Q: What does r2SCAN+rVV10 give for N2O on the fully Si–H terminated Si(110) surface (molecularly adsorbed at 0.80 per nm²) (remark: at best metastable, as a reacted form is lower in r2SCAN+rVV10)?
A: The shortest adsorbate-surface O(ads)···Si(surf) contact (non-bonded) is 3.60 Å, the largest adsorption-induced change in N-O bond length is 0.001 Å and the largest Δr(N–N) upon adsorption is 0.000 Å.